Computed values

Within r²SCAN, a CsCl-type ScCu(111) slab is found to have a workfunction of 3.14 eV.
Within r2SCAN+rVV10, Cd3S2F2 (space group No. 137) is found to have a magnetic moment of 0.00 μB/atom.